{"formula": "SrMgRuSi₂", "sg": "P4/nmm, #129", "xc": "GGA-PBEsol", "bulk modulus [GPa]": 88}
{"formula": "Ti4Zn2O", "sg": "Fd-3m", "xc": "r²SCAN", "bulk modulus [GPa]": 151}